{"compound": "ordered Cd₀.₂Hg₀.₆Zn₀.₂Se (010) surface", "space_group": "No. 44", "system": "8.5 Å film", "method": "PBEsol", "conduction band minimum below the vacuum level [eV]": 4.6}
{"compound": "Na₅HCl₄ (112̄0) surface", "space_group": "No. 166", "system": "5.8 Å film", "method": "HSE06", "conduction band minimum below the vacuum level [eV]": 1.5}